Simulation summary

With PBEsol, we obtain for Ga2CoMgSr (P4/mmm) (without spin polarization) an energy relative to the ferromagnetic start of 0.00 meV per Co atom.

Calculations on CuAg2PO4 (P1) (ε_[001] = -0.8%, uniaxial) with r2SCAN yield an electron effective mass of 0.94 m_e.